[DFT (r2SCAN)] tantalum(V) nitride (Ta₃N₅) (space group Cmcm, #63): lattice thermal conductivity in its best direction at 300 K by the Boltzmann equation in r2SCAN = 16.57 W/(m K)
[r2SCAN+rVV10] Ga₄GeSb₂Se (space group I4̄2m, #121): lattice thermal conductivity in its best direction at 300 K by the Boltzmann equation in r2SCAN = 10.18 W/(m K)
[r2SCAN+rVV10] ordered AgGa₀.₅Al₀.₅Te₂ (space group I4̄, #82): lattice thermal conductivity in its best direction at 300 K by the Boltzmann equation in r2SCAN = 1.63 W/(m K)
[r2SCAN+rVV10] AcSeBr (space group P2₁/c, #14): lattice thermal conductivity in its best direction at 300 K by the Boltzmann equation in r2SCAN = 1.27 W/(m K)
[r2SCAN+rVV10] CaBi₄O₉ (space group P2/c, #13): lattice thermal conductivity in its best direction at 300 K by the Boltzmann equation in r2SCAN = 1.95 W/(m K)
[DFT (r2SCAN)] Y₄Al₄O₁₁ (space group P1, #1): lattice thermal conductivity in its best direction at 300 K by the Boltzmann equation in r2SCAN = 10.40 W/(m K)
[DFT (r2SCAN)] La₆WO₁₂ (space group R3̄, #148): lattice thermal conductivity in its best direction at 300 K by the Boltzmann equation in r2SCAN = 4.44 W/(m K)
[r2SCAN+rVV10] BiAs₂S₄ (space group P1, #1): lattice thermal conductivity in its best direction at 300 K by the Boltzmann equation in r2SCAN = 0.86 W/(m K)
[DFT (r2SCAN)] Zn₃Ga₂O₆ (space group R3m, #160): lattice thermal conductivity in its best direction at 300 K by the Boltzmann equation in r2SCAN = 10.95 W/(m K)
[DFT (r2SCAN)] half-Heusler ScRhTe: lattice thermal conductivity in its best direction at 300 K by the Boltzmann equation in r2SCAN = 13.13 W/(m K)
[DFT (r2SCAN)] indium tellurate (In₂TeO₆) (space group P321, #150): lattice thermal conductivity in its best direction at 300 K by the Boltzmann equation in r2SCAN = 8.53 W/(m K), rise in the lattice thermal conductivity in r2SCAN at 300 K with one isotope of each element = 0.73 %
[r2SCAN+rVV10] MgGa₂SiN₄ (space group I4̄2m, #121): lattice thermal conductivity in its best direction at 300 K by the Boltzmann equation in r2SCAN = 92.05 W/(m K)
[DFT (r2SCAN)] ZnAs (space group Pbca): lattice thermal conductivity in its best direction at 300 K by the Boltzmann equation in r2SCAN = 3.56 W/(m K)
[r2SCAN+rVV10] ordered Cd₀.₈Zn₀.₂Te (space group R3m, #160): lattice thermal conductivity in its best direction at 300 K by the Boltzmann equation in r2SCAN = 3.72 W/(m K)
[r2SCAN+rVV10] ordered AgAlTe₁.₅S₀.₅ (space group C2, #5): lattice thermal conductivity in its best direction at 300 K by the Boltzmann equation in r2SCAN = 1.06 W/(m K)
[DFT (r2SCAN)] orthorhombic zinc silicon nitride: lattice thermal conductivity in its best direction at 300 K by the Boltzmann equation in r2SCAN = 61.84 W/(m K)
[DFT (r2SCAN)] cotunnite-type SrH2 (space group Pnma): lattice thermal conductivity in its best direction at 300 K by the Boltzmann equation in r2SCAN = 9.52 W/(m K)
[DFT (r2SCAN)] CdZn₂Te₃ (space group Imm2, #44), temperature: 300: lattice thermal conductivity in its best direction at 300 K by the Boltzmann equation in r2SCAN = 7.47 W/(m K), mean lattice thermal conductivity with one isotope of each element at 300 K by the Boltzmann equation in r2SCAN = 7.12 W/(m K), share of the heat-carrying phonons' scattering that is by four-phonon collisions at 300 K by the Boltzmann equation in r2SCAN = 17.6 %, free path beyond which half of the heat is carried at 300 K by the Boltzmann equation in r2SCAN = 158.0 nm, lattice thermal conductivity along a at 300 K by the Boltzmann equation in r2SCAN = 7.47 W/(m K), lattice thermal conductivity along b at 300 K by the Boltzmann equation in r2SCAN = 6.60 W/(m K)
[DFT (r2SCAN)] Ba₂S₃ (space group I4₁md, #109): lattice thermal conductivity in its best direction at 300 K by the Boltzmann equation in r2SCAN = 0.74 W/(m K)
[DFT (r2SCAN)] TlPd₂Se₃ (space group P3̄m1, #164): lattice thermal conductivity in its best direction at 300 K by the Boltzmann equation in r2SCAN = 1.98 W/(m K)
[DFT (r2SCAN)] antifluorite beryllium carbide: lattice thermal conductivity in its best direction at 300 K by the Boltzmann equation in r2SCAN = 108.89 W/(m K)
[DFT (r2SCAN)] MgInF₅ (space group C2/c, #15): lattice thermal conductivity in its best direction at 300 K by the Boltzmann equation in r2SCAN = 4.37 W/(m K)
[r2SCAN+rVV10] BeHgSn₂As₄ (space group I4̄2m, #121): lattice thermal conductivity in its best direction at 300 K by the Boltzmann equation in r2SCAN = 6.72 W/(m K), rise in the lattice thermal conductivity in r2SCAN with dispersion forces at 300 K with one isotope of each element = 2.6 %
[r2SCAN+rVV10] CaSc₂Te₄ (space group P2/m, #10): lattice thermal conductivity in its best direction at 300 K by the Boltzmann equation in r2SCAN = 5.78 W/(m K)
[DFT (r2SCAN)] CaV2O6 (space group C2/m): lattice thermal conductivity in its best direction at 300 K by the Boltzmann equation in r2SCAN = 6.68 W/(m K)
[DFT (r2SCAN)] CuMgInTe₃ (space group Cm, #8): lattice thermal conductivity in its best direction at 300 K by the Boltzmann equation in r2SCAN = 7.35 W/(m K)
[DFT (r2SCAN)] TlBaIO6 (space group P312): lattice thermal conductivity in its best direction at 300 K by the Boltzmann equation in r2SCAN = 2.32 W/(m K)
[DFT (r2SCAN)] ordered Mg₀.₂Zn₀.₈S (space group I4̄, #82), temperature: 300: lattice thermal conductivity in its best direction at 300 K by the Boltzmann equation in r2SCAN = 20.32 W/(m K), mean lattice thermal conductivity with one isotope of each element at 300 K by the Boltzmann equation in r2SCAN = 20.84 W/(m K), share of the heat-carrying phonons' scattering that is by four-phonon collisions at 300 K by the Boltzmann equation in r2SCAN = 12.0 %, free path beyond which half of the heat is carried at 300 K by the Boltzmann equation in r2SCAN = 303.6 nm, lattice thermal conductivity along a at 300 K by the Boltzmann equation in r2SCAN = 20.32 W/(m K), lattice thermal conductivity along b at 300 K by the Boltzmann equation in r2SCAN = 20.32 W/(m K)
[DFT (r2SCAN)] ordered Ge₀.₅Si₀.₅O₂ (space group P3₁21, #152), temperature: 300: lattice thermal conductivity in its best direction at 300 K by the Boltzmann equation in r2SCAN = 9.23 W/(m K), mean lattice thermal conductivity with one isotope of each element at 300 K by the Boltzmann equation in r2SCAN = 6.31 W/(m K), share of the heat-carrying phonons' scattering that is by four-phonon collisions at 300 K by the Boltzmann equation in r2SCAN = 22.9 %, free path beyond which half of the heat is carried at 300 K by the Boltzmann equation in r2SCAN = 39.5 nm, lattice thermal conductivity along a at 300 K by the Boltzmann equation in r2SCAN = 4.78 W/(m K), lattice thermal conductivity along b at 300 K by the Boltzmann equation in r2SCAN = 4.78 W/(m K)
[r2SCAN+rVV10] Al₂Sn₄O₁₀(O₂) (space group P1̄, #2): lattice thermal conductivity in its best direction at 300 K by the Boltzmann equation in r2SCAN = 4.25 W/(m K)
[DFT (r2SCAN)] Ga4Cr2O9 (space group P-3c1), temperature: 300 (remark: without scattering by spins): lattice thermal conductivity in its best direction at 300 K by the Boltzmann equation in r2SCAN = 14.27 W/(m K), mean lattice thermal conductivity with one isotope of each element at 300 K by the Boltzmann equation in r2SCAN = 13.68 W/(m K), lattice thermal conductivity along a at 300 K by the Boltzmann equation in r2SCAN = 13.12 W/(m K), lattice thermal conductivity along b at 300 K by the Boltzmann equation in r2SCAN = 13.12 W/(m K), lattice thermal conductivity along c at 300 K by the Boltzmann equation in r2SCAN = 14.27 W/(m K)
[DFT (r2SCAN)] ordered CdSe₀.₅S₀.₅ (space group R3m, #160), temperature: 300: lattice thermal conductivity in its best direction at 300 K by the Boltzmann equation in r2SCAN = 7.67 W/(m K), mean lattice thermal conductivity with one isotope of each element at 300 K by the Boltzmann equation in r2SCAN = 7.85 W/(m K), share of the heat-carrying phonons' scattering that is by four-phonon collisions at 300 K by the Boltzmann equation in r2SCAN = 37.8 %, free path beyond which half of the heat is carried at 300 K by the Boltzmann equation in r2SCAN = 167.3 nm, lattice thermal conductivity along a at 300 K by the Boltzmann equation in r2SCAN = 7.67 W/(m K), lattice thermal conductivity along b at 300 K by the Boltzmann equation in r2SCAN = 7.67 W/(m K)